First-principles data

- Ga2PtCoTe6 (No. 11): r2SCAN+rVV10 formation enthalpy -0.3 eV atom⁻¹
- NiGe3 (No. 2): r2SCAN formation enthalpy -0.1 eV atom⁻¹
- Cd6Tl3CsTe8 (No. 164): r2SCAN+rVV10 formation enthalpy -0.5 eV atom⁻¹
- Sr4ON2 (No. 36): r2SCAN formation enthalpy -1.3 eV atom⁻¹
- Ti5C2S (P21/c): r2SCAN formation enthalpy -1.0 eV atom⁻¹
- ScPtGe2As5 (P-1): r2SCAN+rVV10 formation enthalpy -0.5 eV atom⁻¹
- CoAl2 (P21/c): r2SCAN formation enthalpy -0.3 eV atom⁻¹
- Li2TaO3 (C2): r2SCAN formation enthalpy -2.7 eV atom⁻¹
- Ag2S2O5 (No. 1): r2SCAN+rVV10 formation enthalpy -0.9 eV atom⁻¹
- CoGa2Se3 (P-3m1): r2SCAN+rVV10 formation enthalpy -0.5 eV atom⁻¹
- Ti3ScN5 (No. 2): r2SCAN formation enthalpy -1.7 eV atom⁻¹
- LiSi2N3 (No. 36): HSE06 formation enthalpy -1.2 eV atom⁻¹